CaPd₂Ge₂(100) surface in I4/mmm, No. 139, 8.7 Å thick film
functional: PET-OMat-S (machine-learned potential)
surface energy: 0.8 J/m^2

ZrTiO₄ in Pnc2, No. 30
functional: DFT (PBEsol)
cell parameter a: 5.007 Å
b: 4.815 Å
c lattice constant: 5.592 Å

MgI₂, sheet
functional: DFT (PBE)
E_vac − E_VBM: 6.5 eV

Ti8C5 in R-3m, neutral C vacancy (site 1 of 3), 26-atom cell
functional: r2SCAN meta-GGA
mean density of states in a window of roughly ±0.4 eV centred on E_F: 0.573 states/eV per atom